DFT results

rev-vdW-DF2 predicts that CO adsorbed on the W(110)(2×1)-O surface with O in threefold hollows at 1/2 ML (adsorbed as the whole molecule, 0.88 per square nanometre) has a shortest C(adsorbate)-W(surface) bond length of 2.02 angstrom.